Calculated properties

Within LAK, CuRu [P-6m2, hexagonal] is found to have an average DOS within approximately ±0.2 eV of the Fermi level of 1.154 states/eV per atom and a mean magnitude of the group velocity on the Fermi surface of 3.846 10⁵ m/s.

Within SevenNet-0 (machine-learned potential), VP2O7 [P21, monoclinic] (+1.2% isotropic strain within the (100) plane) is found to have a strain energy of 0.908 meV per atom and an average in-plane stress (tensile positive) of 0.910 GPa.

As measured, AlN (P63mc) has a band gap of 6.2 eV (wurtzite, 300 K, direct). 2H-aluminium nitride was studied in DFT (PBEsol), where its calculated bandgap energy equals 4.1 eV.

Within DFT-LDA, GaInPAs [Pmm2, orthorhombic] (-0.75% isotropic strain within the (001) plane) is found to have a mean atomic volume of 23 Å³ per atom.